{"compound": "a-InGaZnO4", "system": "H atom (neighbours In at 1.75 Å (which has 4 O), Zn at 1.99 Å (3 O); nearest O at 2.54 and 2.60 Å) at an O vacancy holding one H (charge -1; as H on metal; the missing O was bonded to 3 In and 1 Zn; nearest metals Zn at 1.6 Å, In at 2.0 Å, In at 2.3 Å, In at 2.5 Å and Ga at 3.6 Å)", "method": "r2SCAN", "remark": "such values missed their lab check, which had only other elements; a learned potential made the glass; metals trap two of the electrons, and in HSE06 such forms are almost never as stable as charge +1", "quadrupolar coupling C_Q(²H) [MHz]": 0.053, "EFG asymmetry parameter η": 0.17}